Calculated properties

According to r2SCAN+rVV10, the reaction Ti-O + H2 → Ti-H + H-O of one molecule with one Ti-O bond in amorphous TiO2 (at one 1.87 Å bond picked for a low transition state, with the attacked Ti bonded to 5 O, and the leaving O to 3 Ti at angles of 101° and 124° to the bond, with the molecule beside it, before it reacts) (remark: a learned potential made the glass; other bonds change too) has a QTAIM charge of the attacked Ti center of 2.27 e, a leaving O Bader charge of -1.17 e, a Bader effective charge of the attacking H atom from the molecule of -0.01 e and a Bader charge on the transferred H atom of 0.01 e.